formula & space group & theory & conduction-band Fröhlich electron–phonon coupling constant & polaron binding energy for electrons [meV] & polaron mass for electrons [m_0] & Frohlich coupling strength for holes & hole-polaron binding energy E_b [meV] & mean LO phonon frequency ω_LO [meV] \\
\hline
tin(II) monofluorophosphate & P21/c & r2SCAN+rVV10 and r2SCAN & 3.17 & 145 & 1.3 & 4.81 & 229 & 44 \\